vdW-DF3-opt2 run on YNbN2 in Pnma (remark: doubtful: it includes the strain energy of another functional's geometry) finished: energy of formation = -1.7 eV/atom
SevenNet-0 (machine-learned potential) run on MgNi9Y2 in R3m, no. 160 finished: energy of formation = -0.4 eV/atom
DFT-LDA run on Hf5Zr3N8 in P2/m (remark: doubtful: it includes the strain energy of another functional's geometry) finished: energy of formation = -2.2 eV/atom
DFT (PBEsol) run on Ca2FP in Pmmn, no. 59 finished: energy of formation = -2.2 eV/atom
DFT-LDA run on Na6MgSn2 in C2/m (remark: doubtful: it includes the strain energy of another functional's geometry) finished: energy of formation = -0.1 eV/atom
r2SCAN meta-GGA run on Sc3Y2 in I4/mmm, no. 139 (remark: doubtful: it includes the strain energy of another functional's geometry) finished: energy of formation = 0.1 eV/atom
r2SCAN meta-GGA run on AlCaCu in I4/mmm, no. 139 (remark: doubtful: it includes the strain energy of another functional's geometry) finished: energy of formation = -0.3 eV/atom
r2SCAN+SOC run on HfPd2Ag in P4/mmm finished: energy of formation = -0.6 eV/atom
MS0 run on GaIr4SnU4 in P4/m, no. 83 (remark: doubtful: it includes the strain energy of another functional's geometry) finished: energy of formation = -0.4 eV/atom
r2SCAN meta-GGA run on Au3Ga2Y in C2/m, no. 12 finished: energy of formation = -0.6 eV/atom
MACE-MPA-0 (machine-learned potential) run on MnReIr8 in P4/m finished: energy of formation = -0.1 eV/atom
DFT (PBEsol) run on WSi in P4/nmm finished: energy of formation = -0.3 eV/atom
DFT-LDA run on tungsten ditelluride (WTe2) in Pnma, no. 62 (remark: doubtful: it includes the strain energy of another functional's geometry) finished: energy of formation = -0.1 eV/atom; vs experiment: WTe2 (Pmn21): formation enthalpy -38 kJ/mol (single crystal, 298.15 K, fluorine combustion calorimetry)
HSE06 hybrid DFT run on Hg2MgSeTe2 in Cm, no. 8 finished: energy of formation = -0.6 eV/atom
MACE-MPA-0+D3(BJ) (machine-learned potential) run on Li2S4SbSc in P2/m, no. 10 finished: energy of formation = -1.4 eV/atom
PET-OMat-S+D3(BJ) (machine-learned potential) run on AsGa4InP4 in R3m, no. 160 finished: energy of formation = -0.3 eV/atom